r2SCAN+rVV10 predicts that Ca/Ta co-doped zinc-blende GaN (33.3% Ca and 16.7% Ta, as fractions of cation sites) (zero external stress, random alloy modelled by one Ga24Ca16Ta8N48 SQS) has a volume per cation site of 27.56 Å³.